Formula; Space group; Case; Method; Remark; Result
NiB (nickel monoboride); #15; -; r2SCAN+SOC; -; density of states within about 0.4 eV of the Fermi level 0.455 states/eV per atom
Sr3Ir4Sn4; I-42m; neutral Sn vacancy, 33-atom cell, from the pure elements; DFT (PBEsol); -; defect formation energy 3.09 eV
PbSn3Se4; #65; neutral point defect Pb_Sn (site 1 of 2), 32-atom simulation cell; r2SCAN meta-GGA; -; "mean outward shift of the defect site's first shell of neighbours 0.042 Å; largest shift of a host atom 0.046 Å"
Mg2Ga2S2Se3; -; 2D sheet; DFT-LDA; -; electron affinity 4.41 eV
GaAl2AsSb2; #119; (100) face, 8.5-Å-thick slab; r2SCAN+D3(BJ)-ATM; -; electron affinity 4.03 eV
VTa2NbC4; #166; -; PET-MAD-S 1.6 (machine-learned potential); -; "shear modulus (Hill average) 155.0 GPa; Young's modulus (Hill average) 381.5 GPa; elastic constant C11 441.1 GPa; elastic constant C12 123.7 GPa; elastic constant C13 157.5 GPa; elastic constant C33 365.1 GPa"
Cu2GeO3; #9; -; r2SCAN meta-GGA; -; mean electron mass 0.70 m_e
AuSn3Sb2; #139; point defect In_Sn (next to 4 Au and 2 Sb), 1-in-15 replacement; optB88-vdW; doubtful: it includes the strain energy of another functional's geometry; substitution energy 0.00 eV